First-principles data

Compound & Symmetry & System & Theory & Remark & Theoretical band gap [eV] \\
\hline
K2NiF4-type Ca$_{2}$GeO$_{4}$ & - & +0.75% biaxial strain in the (001) plane & revTPSS & - & 3.2 \\
Magnéli phase V$_{9}$O$_{17}$ & - & +1.5% biaxial strain in the (001) plane & r2SCAN+SOC & doubtful: the cells may differ in a second way, such as a distortion that only some of them made, so their differences needn't come from the stated change & 0.0 \\
Zr$_{4}$S$_{5}$Se$_{2}$Te & P3m1 & at 6 GPa & SCAN & - & 0.0 \\
In$_{7}$P$_{3}$As$_{3}$Sb & Imm2 & +1.12% shear strain between [100] and [001] & GW (G0W0 from r2SCAN) & - & 0.5 \\